Calculated properties

Q: What does r2SCAN give for InAgZr$_{2}$ (Cmmm, No. 65)?
A: The electron-phonon coupling parameter is 0.568 and the electron MFP at 300 K is 4.176 nm.

Task: estimate the r2SCAN result for IrMoGe (F-43m, No. 216).
Answer: electron-phonon coupling parameter 0.598 and electron MFP at 300 K 3.361 nm

Task: estimate the r2SCAN result for NbMoAs2 (Imm2).
Answer: electron-phonon coupling parameter 0.303 and electron MFP at 300 K 7.653 nm

Task: estimate the PBEsol result for W6PtAl (Pm-3) (on the lattice of Nb6PtAl).
Answer: electron-phonon coupling parameter 0.349 and electron MFP at 300 K 4.696 nm

Task: estimate the PBEsol result for β-WP$_{2}$ (+6.75% [010]/[100] shear strain).
Answer: electron-phonon coupling parameter 0.221 and electron MFP at 300 K 14.77 nm

Q: What does r2SCAN give for Zn$_{4}$Ti$_{3}$Zr (P4mm, No. 99) (remark: doubtful)?
A: The electron-phonon coupling parameter is 0.717.

Task: estimate the r2SCAN result for Ni$_{3}$CoSi$_{8}$ (Pm-3m, No. 221) (-2.25% axial strain along [110] at fixed cross-section).
Answer: electron-phonon coupling parameter 0.148 and electron MFP at 300 K 34.41 nm

Q: What does PBEsol give for Ga2AlN2P (P3m1) (+2% biaxial strain in the (11-20) plane, other dimensions held) (remark: doubtful)?
A: The electron-phonon coupling parameter is 0.218 and the electron MFP at 300 K is 22.92 nm.